Simulation summary

hexagonal Bi2Ge2Te5 was studied in rVV10 (remark: without LO-TO splitting), where its highest-frequency Γ mode without LO–TO splitting equals 146 cm⁻¹.
Within MACE-MPA-0 (machine-learned potential), vanadium monoxide [P4/nmm, #129] (remark: doubtful: it relaxed to a cell whose proportions differ from the given one's by over 8%; without LO-TO splitting) is found to have a highest-frequency Γ mode without LO–TO splitting of 295 cm⁻¹.
Within DFT (PBEsol), As3Sc4Se [Cmmm, #65] (in the unit cell of Sc4Sb3Se) (remark: without LO-TO splitting) is found to have a highest-frequency Γ mode without LO–TO splitting of 220 cm⁻¹.
AlO2STi4 [P-6m2, #187] was studied in MACE-MPA-0 (machine-learned potential) (remark: doubtful: it relaxed to a cell whose proportions differ from the given one's by over 8%; without LO-TO splitting), where its highest-frequency Γ mode without LO–TO splitting equals 361 cm⁻¹.
Within SevenNet-0 (machine-learned potential), the lead tin sulfide Pb3SnS4 [R-3m, #166] (remark: without LO-TO splitting) is found to have a highest-frequency Γ mode without LO–TO splitting of 232 cm⁻¹.
Within DFT-LDA, the Co-Sn-Pb compound Co2Sn3Pb [Fmm2, #42] (at a pressure of 8 GPa) (remark: without LO-TO splitting) is found to have a highest-frequency Γ mode without LO–TO splitting of 250 cm⁻¹.
Cd2HgMgSSe3 [Pm, #6] was studied in HSE06 hybrid DFT (remark: without LO-TO splitting), where its highest-frequency Γ mode without LO–TO splitting equals 310 cm⁻¹.
MgHf2Zn [P4mm] was studied in DFT (PBEsol) (remark: without LO-TO splitting), where its highest-frequency Γ mode without LO–TO splitting equals 235 cm⁻¹.
HfZrTiSe6 [P312] (at 1 GPa) was studied in r2SCAN+D3(BJ) (remark: without LO-TO splitting), where its highest-frequency Γ mode without LO–TO splitting equals 265 cm⁻¹.
Within DFT (PBEsol), the scandium indium tungsten nitride ScInW2N6 [Pm, #6] (biaxial ε_∥ = -3%, (100) plane) (remark: without LO-TO splitting) is found to have a highest-frequency Γ mode without LO–TO splitting of 974 cm⁻¹.
the Sc-La-Pt-Al compound ScLaPt2Al2 [P-3m1, #164] (at a pressure of 12 GPa) was studied in DFT (PBEsol) (remark: without LO-TO splitting), where its highest-frequency Γ mode without LO–TO splitting equals 366 cm⁻¹.
Within DFT (PBEsol), Mg3Sb2O8 [R-3m] (remark: without LO-TO splitting) is found to have a highest-frequency Γ mode without LO–TO splitting of 741 cm⁻¹.
Within r2SCAN+D3(BJ), As2STe2 [R-3m, #166] (at a pressure of 2 GPa) (remark: without LO-TO splitting) is found to have a highest-frequency Γ mode without LO–TO splitting of 238 cm⁻¹.
the yttrium aluminum gallium nitride Y6AlGaN2 [Fm-3m, #225] (+2.25% [110]/[001] shear strain) was studied in r2SCAN meta-GGA (remark: without LO-TO splitting), where its highest-frequency Γ mode without LO–TO splitting equals 442 cm⁻¹.
CGe3Sn2V2 [Pmm2, #25] (in the unit cell of Sn2Si2CGe3) was studied in r2SCAN meta-GGA (remark: doubtful; without LO-TO splitting), where its highest-frequency Γ mode without LO–TO splitting equals 543 cm⁻¹.
the V-Ru-Ni compound VRuNi2 [P4/mmm, #123] was studied in MACE-MPA-0 (machine-learned potential) (remark: without LO-TO splitting), where its highest-frequency Γ mode without LO–TO splitting equals 233 cm⁻¹.